Computed values

Within r²SCAN, YSc2InAlN5 in Imm2 is found to have a mean separation ⟨d⟩ between yttrium and its 6 closest neighbors of 2.354 Å.
The (11-20) surface of CsRbClI in R3m (5.1 Å film) was studied in LAK, where its electron affinity (EA) equals 1.34 eV.
NiCoSi₄(100) surface in P4/nmm (7.5 Å thick layer) was studied in LDA, where its calculated band gap equals 0.00 eV.
CoFeB₂(100) surface in Pmn2₁ (9.0 Å thick layer) was studied in PBE, where its net magnetization equals 0.29 μ_B/atom.
Cu₄Co in C2/m was studied in PBEsol, where its formation enthalpy equals 0.10 eV/atom.
Within PBE+D3(BJ), a sheet of MoTaSe₄ in Cm (1 ML) is found to have a formation enthalpy of -0.62 eV/atom.
body-centered cubic lithium was studied in LDA, where its Poisson's ratio (Voigt–Reuss–Hill average) equals 0.375. Experiment gives Li (Im-3m) a Poisson's ratio of 0.359 (bcc).
A sheet of Sb2S3 in C2/m (1 layer) was studied in HSE06@PBE, where its electron affinity (EA) equals 4.57 eV.